monoclinic HfO2 in No. 14, N_i-Ta_Hf associate, charge +1, spin 1/2, about C1 symmetry, nucleus: O with 2 Hf at 2.07 Å and 1 Ta at 2.09 Å, 2.61 Å from the atom with the most spin; HSE06 (remark: this charge is never the stable one); a_iso(¹⁷O): -7.86 MHz; axial component of the ¹⁷O hyperfine tensor, (A∥ − A_iso)/2: -4.52 MHz; atomic spin population (Voronoi partitioning): 0.025 electrons; integrated s spin density inside the atomic PAW sphere: 0.001 electrons; l = 1 component of the spin population in the atom's PAW sphere: 0.021 electrons
monoclinic ZrO2, Nb_Zr-Ga_Zr associate, charge +1, spin 1/2, about C1 symmetry, nucleus: O with 3 Zr at 2.04 to 2.20 Å, 2.73 Å from the atom with the most spin; PBEsol on HSE06 geometries (remark: a lower, rearranged state exists); a_iso(¹⁷O): -7.05 MHz; axial component of the ¹⁷O hyperfine tensor, (A∥ − A_iso)/2: -13.2 MHz; atomic spin population (Voronoi partitioning): 0.084 electrons
α-Al2O3 in R-3c, Hf on Al's site next to a vacancy of Al, charge 0, spin 1, about C1 symmetry, nucleus: O with 3 Al at 1.88 to 1.95 Å, with the most spin; r2SCAN on HSE06 geometries (remark: in a test radical the isotropic part was over 25% off the all-electron value); a_iso(¹⁷O): -46.5 MHz; axial component of the ¹⁷O hyperfine tensor, (A∥ − A_iso)/2: -56.7 MHz